According to DD-RSH-CAM, YPb2SbO6 (Fm-3m, No. 225) (constrained to the Ba2YSbO6 lattice) has a lowest photon energy hν with α ≥ 10 μm⁻¹ of 4.833 eV, an optical reflectance for 589 nm light of 14.41 %, a refractive index at 589 nm of 2.224, an optical constant k at λ = 589 nm of 0.000, a refractive index at 193 nm of 2.313 and an optical constant k at λ = 193 nm of 1.499.
According to r2SCAN+D3(BJ), VS2H (R3m, No. 160) has a directional harmonic mean hole mass ⟨1/mh*⟩⁻¹ of 2.375 mₑ, a G_VRH of 37.46 GPa, an E_Hill of 93.13 GPa, a second-order elastic constant C11 of 232.7 GPa and a second-order elastic constant C12 of 73.59 GPa.
According to HSE06+D3, C18H10Cl2O2S2 (P-1, No. 2) (+0.75% [100] uniaxial strain) has a largest O–ligand distance in the first coordination shell of 1.224 Å and a ⟨ε⊥⟩ of -0.133 %.
At the r2SCAN+SOC level, In4AgLiSr2Si2 (Amm2, No. 38) shows a mean density of states in a window of roughly ±0.2 eV centred on EF of 0.197 states/eV per atom.
According to r2SCAN+D3(BJ), NiZrAs (Cmcm, No. 63) (-0.8% (001) biaxial strain) has a largest As–ligand distance in the first coordination shell of 2.212 Å and a strain along the (001) plane normal of 1.151 %.
At the DFT-PBEsol level, CaInBr3 (Pnma) shows a directional harmonic mean hole mass ⟨1/mh*⟩⁻¹ of 0.979 mₑ.
According to DFT (LDA), C22H10Cl4N2 (P-1, No. 2) (under 6 GPa pressure) has a calculated minimum direct band gap of 1.309 eV.
At the DFT (r2SCAN) level, ordered HfTe0.25Se0.75 (C2, No. 5) (+0.8% (010) biaxial strain) shows a total energy per atom referenced to zero strain of 1.936 meV atom⁻¹ and an avg. in-plane stress (+ = tension) of 1.894 GPa.
According to hybrid DFT (HSE06), ErCsS2 (R-3m, No. 166) has a calculated energy gap of 3.0 eV.
At the MS-B86bl level, WNb3C2N2 (P3m1, No. 156) (remark: doubtful: it includes the strain energy of another functional's geometry) shows a formation energy per atom of -0.6 eV/atom.
According to hybrid DFT (HSE06), cubic perovskite NbKO3 (+3% [001] uniaxial strain) has a density of 4.646 g cm⁻³, a mean distance to the closest neighbouring atom of 2.159 Å, a shortest bond length from K to its first coordination sphere of 2.801 Å, a largest K–ligand distance in the first coordination shell of 2.850 Å and a ⟨ε⊥⟩ of -0.472 %. In the lab, unstrained NbKO3 (cubic perovskite, Pm-3m) shows a density of 4.634 g/cm³ (calculated from crystal structure).
According to DFT (LDA), C7H4Br2O (P21/m) has a directional harmonic mean hole mass ⟨1/mh*⟩⁻¹ of 1.473 mₑ.